Calculated properties

Si in Fd-3m, in tension along [110], other stresses relaxed
functional: r²SCAN
minimum eigenvalue of the acoustic tensor at 20% tensile strain: 9.0 GPa

abstraction reaction SnCl<sub>4</sub> + CH<sub>3</sub> → SnCl<sub>3</sub> + CH<sub>3</sub>Cl in the gas phase
functional: ωB97X-D3(BJ)
ΔS<sub>r</sub>(T = 298 K, P = 1 bar): 23.1 J/(mol K)
ΣZPE(products) − ΣZPE(reactants): 17.4 kJ mol⁻¹